Formula	Space group	Theory	Remark	E_form [eV atom⁻¹]
CeCuAl	P-62m	DFT (r2SCAN)	doubtful	-0.36
Ni₂PtFe	I-4m2	DFT (r2SCAN)	-	-0.21
SnHgCs₂Te₄	I-42m	hybrid DFT (HSE06)	-	-0.70
ordered Ga₀.₅Al₀.₅P₀.₅Sb₀.₅	Cm	MACE-MPA-0 (machine-learned potential)	-	-0.29
MgAg2SnTe2Se2	Fmm2	DFT-PBEsol	-	-0.34
Co₅Ir	Cm	SevenNet-0 (machine-learned potential)	-	0.02
Cu₇Pd₂	P-31m	hybrid DFT (HSE06)	doubtful: it includes the strain energy of another functional's geometry	-0.09
Zn₆AgAu₈	R-3	DFT (r2SCAN)	-	-0.15
ordered Al₀.₅In₁.₅Se₅	P1	r2SCAN+D3(BJ)	-	-0.51
SnTiSe₄	P2/c	rVV10	-	-0.64
InPS₃Se	P1	rSCAN	doubtful: it includes the strain energy of another functional's geometry	-0.46
InCuAgMg	F-43m	TM	doubtful: it includes the strain energy of another functional's geometry	-0.09